| crystal | space group | system | method | result |
|---|---|---|---|---|
| Y3Pd7Au2 | Cmmm | spin-orbit: if heavy | the Boltzmann equation for a metal (on r2SCAN's electron-phonon coupling, with PBEsol's spin-orbit correction) | phonon-limited electrical resistivity at 300 K 6.62 μΩ·cm; electrical resistivity due to phonon scattering at 300 K in the direction of highest conductivity (r²SCAN plus any spin-orbit coupling correction) 5.82 μΩ·cm; r2SCAN electrical resistivity anisotropy ratio (max/min, including any SOC correction) 1.25; electronic mean free path ℓ at T = 300 K from r²SCAN, with any spin–orbit coupling correction included 52.0 nm; electron Drude lifetime τ_D at T = 300 K from r2SCAN, with spin–orbit correction if any 60.8 fs; r2SCAN square-wire resistivity ρ (w = 8 nm, T = 300 K, any SOC correction included) 23.6 μΩ·cm |
| Zr4AlC3 | P63/mmc | - | r2SCAN+rVV10 | calculated density 5.84 g/cm3; formation energy ΔE_cp relative to the most competing phases 17 meV per atom; E_coh 7.26 eV/atom; N(E_F) 0.18 per eV per atom |
| BiGeSbO5 | Cc | - | r2SCAN+rVV10 with the gap of HSE06, with independent particles | extinction coefficient k of the film at 193 nm 1.04; film refractive index at 193 nm 2.66 |
| Y2BiSe4 | Imma | (011) facet | DFT (r2SCAN) | surface energy 0.24 J/m² |
| W2SeS3 | P63/mmc | - | r2SCAN+D4 | rigidity modulus 39 GPa; elastic modulus 95 GPa |
| SrGa2As2 | P63/mmc | (21-30) facet | DFT (r2SCAN) | surface energy 0.76 J/m² |
| LaGdCuTiO6 | P-1 | - | r2SCAN+U | calculated electronic band gap 1.93 eV |
| MgNiMnF6 | Pna21 | - | Boltzmann equation in r2SCAN+U | coherence fraction κ_C/κ_L at 300 K (r2SCAN+U, BTE) 13.40 %; average phonon linewidth-to-frequency ratio at 300 K from the Boltzmann transport equation with r2SCAN+U 1.85 % |
| Dy6WO12 | P21/c | temperature: 300 | DFT (r2SCAN) | four-phonon scattering fraction for heat-carrying modes at 300 K from the Boltzmann transport equation with r2SCAN 15.4 %; phonon mean free path at 50% cumulative lattice thermal conductivity at 300 K (BTE, r2SCAN) 1.2 nm |
| MgAl2SiP4 | Pc | - | DD-r2SCANH | calculated electronic band gap 2.47 eV |
| Tl2CuO4 | I41/a | - | r2SCAN+U | calculated density 8.78 g/cm3; formation energy ΔE_cp relative to the most competing phases 143 meV per atom |
| LiLa2VO6 | C2 | - | DFT (r2SCAN) | net magnetization 0.00 Bohr magnetons per atom |